crystal; space group; case; method; remark; share of antisites at 1000 K by a learned potential's cluster expansion, scaled to DFT [%]; ordering energy by a learned potential's cluster expansion, scaled to DFT [meV per atom]
HgZnS2; R3m; pair: Hg Zn; PET-MAD, in a cluster expansion on structures that the potential relaxed and DFT didn't; not scaled to DFT; 50; -19
SbTeSe4; P2/m; pair: Sb Te; PET-MAD, in a cluster expansion on structures that the potential relaxed and DFT didn't; not scaled to DFT; 50; -1